Calculated properties

formula	system	theory	remark	energy of the transition state relative to the neutral passivated site alone and a hole at the valence edge of In0.5Ga0.5As [eV]	energy of the final state relative to the neutral passivated site alone and a hole at the valence edge of In0.5Ga0.5As [eV]
near-interface As dangling bond backed by Al, Ga and In (one each) in an Al₂O₃ on As-terminated In₀.₅Ga₀.₅As(001) stack	1.1 Å into the In0.5Ga0.5As from interface 1, the upper As-terminated (001) face of In0.5Ga0.5As against Al2O3, total charge +1, reaction: As-H → bare As + H in a nearby bond	HSE	one path at one site in one model; the bonds that change differ from those named; may include a change elsewhere in the stack; not checked against measurements	1.35	0.66